Compound & Space group & Method & Remark & Formation energy from the elements [eV per atom] \\
\hline
Ca$_2$Pd$_2$Au$_3$ & C2/m, monoclinic & r²SCAN & - & -0.7 \\
Mg$_8$LaSb$_6$ & R-3, rhombohedral & r²SCAN+SOC & doubtful: it includes the strain energy of another functional's geometry & -0.6 \\